Simulation summary

r2SCAN+rVV10 predicts that Mn$_2$V$_2$O$_7$ (manganese pyrovanadate) (space group C2/m, no. 12) (remark: doubtful: it includes the strain energy of another functional's geometry) has a formation energy per atom of -2.5 eV/atom.

LDA gives MoSeTe (space group Pnma, no. 62) a formation energy per atom of -0.4 eV/atom.

PBEsol predicts that RhTe$_2$ (rhodium ditelluride) (space group Pnnm, no. 58) (remark: doubtful) has a formation energy per atom of -0.4 eV/atom.

PBE predicts that MgHfZrO$_5$ (space group Amm2, no. 38) (remark: doubtful: it includes the strain energy of another functional's geometry) has a formation energy per atom of -3.3 eV/atom.